| crystal | system | theory | remark | result |
|---|---|---|---|---|
| amorphous SiO₂ film surface with an areal OH density of 4.1/nm² | reaction Mo(cht)(CO)3 → Mo(cht)(CO)2* + CO (Mo(cht)(CO)3 = tricarbonyl(cycloheptatriene)molybdenum) at a full inhibitor layer of bis(dimethylamino)dimethylsilane (bound by SiMe2(NMe2)2 + H* → SiC4H12N* + C2H7N; 2.1 per nm²), slab cell with a surface area of 1.45 nm² | HSE06-D3(BJ)//r²SCAN+rVV10 | not checked against measurements; one patch of a glass that a learned potential made; other bonds change too; the slab has a lower form | reaction energy before product desorption, relative to the separated reactants 0.89 eV; reaction energy between isolated reactants and isolated products 1.04 eV |
| two-atom system of uncharged Ca and Br in free space | different orbitals for different spins, lowest state found | scalar-relativistic r²SCAN | - | number of excess majority-spin electrons at a distance of 0.25 Å 1; number of excess majority-spin electrons at a distance of 0.3 Å 1; number of excess majority-spin electrons at a distance of 0.35 Å 1; number of excess majority-spin electrons at a distance of 0.4 Å 1; number of excess majority-spin electrons at a distance of 0.45 Å 1; number of excess majority-spin electrons at a distance of 0.5 Å 1 |